SrAu₂Zn₂ in I4/mmm, no. 139 | r2SCAN+D3(BJ) | formation energy -0.53 eV/atom